Simulation summary

| crystal | symmetry | system | functional | remark | result |
|---|---|---|---|---|---|
| the reaction CH3C(C)C(CH)CH3* → CH3C(C)C(C)CH3* + H* on Ru(10-11) | - | - | rev-vdW-DF2 | not checked against measurements | reaction energy (each species adsorbed separately) -0.52 eV |
| amorphous In₂O₃ (a-In₂O₃) | - | In atom (bonded to 5 O at 2.05 to 2.27 Å), pristine, quenched model 3 | HSE06 on r2SCAN geometries | such values missed their lab check, which had only other elements; a learned potential made the glass | quadrupole coupling C_Q of ¹¹⁵In -249 MHz |
| wurtzite zinc monoxide | - | Mn at the Zn position, total magnetic moment 4 μB for q = +1 and 5 μB for q = 0 | r2SCAN + one-dimensional multiphonon theory with HSE06 coupling | other routes probably dominate; such values missed their lab check badly, and real capture can be far faster | direct multiphonon capture cross-section at 300 K (electron capture at charge +1) 9.5e-17 cm² |
| scission of a ring bond in cyclo[CCCHCHCHCH]*, yielding CCHCHCHCHC*, on Ir(111) | - | - | r2SCAN+rVV10//rev-vdW-DF2 | the same calculation in rev-vdW-DF2 missed its lab check | activation barrier from the adsorbed reactant 1.04 eV |
| Si₃₂P₄O₇₄ supercell representing PSG with Si/P = 8 | - | one H2 molecule, closest guest–host pair H···O at 2.18 Å, in one cell's bottleneck, bounded by a ring of 7 Si, 1 P and 8 O and centred 2.16 Å from the nearest atom of the glass without the guest | PBE0-D3(BJ) on r2SCAN+rVV10 geometries | not checked against measurements; the glass is a bond-switching model | barrier to permeation (highest point of the easiest path through the glass, relative to the free gas) 0.33 eV; barrier to diffusion (highest point of the easiest path through the glass, relative to the lowest site) 0.48 eV |
| monoclinic hafnium(IV) oxide | - | C at the O position complexed with N at the O position, charge 0, spin 1/2, on the O site with 4 Hf at a mean 2.20 Å and the O site with 3 Hf at a mean 2.08 Å, about C1 symmetry, nucleus: Hf with 6 O at 2.05 to 2.25 Å and 1 N at 2.55 Å, 3.87 Å from the atom with the most spin | r2SCAN on HSE06 geometries | this charge is never the stable one; the isotropic part lacks core polarization | isotropic ¹⁷⁷Hf hyperfine coupling a 11.3 MHz; axial ¹⁷⁷Hf hyperfine coupling b (A∥ = a + 2b) 1.46 MHz |
| interstitial hydrogen near the interface between amorphous Al₂O₃ and the underlying amorphous InGaZn₄O₇ | - | 1.5 Å inside a-Al₂O₃ from interface 2, coordinated by 1 O (q = +1) or 2 In (q = -1), E_F = E_V of a-InGaZn₄O₇, H₂ molecule reference | r2SCAN meta-GGA | one site in one model; not checked against measurements | formation energy (charge +1) -1.77 eV |
| amorphous InGaZnO4 with 6.9 OH per nm² | - | C atom (bonded to H, O and 2 C) of intact adsorbed AlMe2(OiPr), coverage 0.86 per nm² | PBEsol ΔSCF on r2SCAN+rVV10 geometries | its lab check passed, but had no case like this; one small patch, and a learned potential made the glass; the surface is metastable, as it has a lower form; a bond of the surface opens | core-level C 1s binding energy (from the vacuum level of the adsorbate-free surface, calibrated to one measured line) 291.36 eV |
| hydroxylated α-Al2O3(0001), with 15.3 bridging OH per nm² | - | reaction O-H* + MoOCl4 → O-MoOCl3* + HCl (first ligand exchange), 1.37 nm² cell | rev-vdW-DF2//r2SCAN+rVV10 | r2SCAN+rVV10 missed its lab check on barriers; a lower path may exist | activation barrier (from an intermediate) 0.47 eV; transition-state energy (relative to the separated reactants) -0.36 eV; reverse barrier (from an intermediate) 0.70 eV; overall barrier (largest rise from any state to a later one, desorption included) 0.85 eV |
| a-In-Ga-O (In:Ga = 2:1) containing an O_i defect | - | site whose q = 0 optimized structure is a peroxide, cation distances 2.26 and 2.35 Å (both In) for one O, 1.93 Å (Ga), 2.21 Å (In) and 2.40 Å (In) for the other | HSE06 (relaxed in HSE06) | a learned potential made the glass; not checked against measurements, and a related check on crystals missed; the RPA puts such levels lower in energy; one site in one model; includes a lasting rearrangement of the glass | transition level below conduction band (0/-2) 1.21 eV |
| AlTi₂N | P6₃/mmc | H bound to the N vacancy, H in 6-fold Ti coordination | RPBE on rescaled r2SCAN geometries | not checked against measurements | binding energy of interstitial H to the vacancy (positive if they attract, without zero-point energy) 0.93 eV; binding energy of interstitial H to the vacancy (positive if they attract, with zero-point energy from r2SCAN) 0.96 eV |
| SiCl₂F₂(a) → SiClF₂(a) + Cl(a) on the Si-terminated (111) face of TiSi₂, Strukturbericht C54 | - | - | RPBE//rev-vdW-DF2 | - | energy of the transition state relative to the gas-phase reactant 1.04 eV |